We ran r2SCAN meta-GGA on Nb4GaN3 [P63/mmc] and found that its bulk modulus is 247 GPa.